First-principles data

crystal	symmetry	system	method	result	measured
TaCoSb	F-43m	(211) surface, no spin	DFT-r2SCAN	surface energy σ 1.19 J m-2	-
monoclinic Cr₂O₇P₂	C2/c	-	r²SCAN+U	mean atomic volume 12.1 Å³/atom	-
cubic Mg₃S₄V	Pm3̄m	temperature: 300	Boltzmann equation in r²SCAN+rVV10	r2SCAN BTE mode-averaged phonon linewidth normalized by frequency at 300 K 1.00 %; off-diagonal share of the lattice thermal conductivity at 300 K from r2SCAN Boltzmann transport 2.00 %	-
orthorhombic CdCsLuSe₃	Cmcm	-	HSEsol	mean atomic volume 30.2 Å³/atom	-
monoclinic Mn₄O₈Rb	P2/m	-	DFT-r2SCAN	mass per unit volume 5.08 g/cm3; energy above the convex hull of competing phases 4 meV per atom; cohesive energy 4.88 eV per atom	-
orthorhombic B₆LaNb₂	Cmmm	-	DFT-r2SCAN	heat of formation -0.51 eV per atom	-
CaGa2N2	R-3m	-	DFT-HSE06	p-type Fermi surface complexity factor calculated with the HSE06 hybrid functional 2.4; HSE06 hole effective mass along the lightest direction 0.16 m_0; mh* in the heaviest direction (HSE06) 1.70 m_0; HSE06 minimum direct VB1–VB2 splitting near the VBM 1.14 eV; assured HSE06 complexity factor for holes 2.4; assured DOS mass md* for holes from HSE06 0.74 m_0	-
filled skutterudite Os₄P₁₂Pr	-	-	DFT-r2SCAN	mass per unit volume 7.94 g/cm3; energy above the convex hull of competing phases 11 meV per atom; DOS at the Fermi level 0.28 per eV per atom	-
monoclinic Rb₂Te₃Zr	P2₁/c	temperature: 300	Boltzmann equation in r²SCAN	r2SCAN BTE mode-averaged phonon linewidth normalized by frequency at 300 K 8.38 %	-
rhombohedral B₂Cr	R3̄m	-	DFT-PBEsol	mass per unit volume 5.32 g/cm3; energy above the convex hull of competing phases -4 meV per atom; DOS at the Fermi level 0.40 per eV per atom	B2Cr (P6/mmm): density 5.22 g/cm³ (pycnometry)
hexagonal LaO₁₉Pa₇	P6̄c2	-	DFT-r2SCAN	magnetization M 0.00 μB/atom	-
hexagonal B₂Mg₆N	P6̄m2	(0001) surface	DFT-PBEsol	surface energy σ 0.69 J m-2	-
orthorhombic AlAu₂Sr	Pnma	-	DFT-r2SCAN	mean atomic volume 22.3 Å³/atom	-
cubic AtAu	F4̄3m	-	r²SCAN+rVV10	heat of formation 0.25 eV per atom	-
orthorhombic MoO₆Pb₃	Pnma	(210) surface	DFT-r2SCAN	surface energy σ 0.31 J m-2	-
InAlSe3S2	Cc	-	DFT-r2SCAN	heat of formation -0.62 eV per atom	-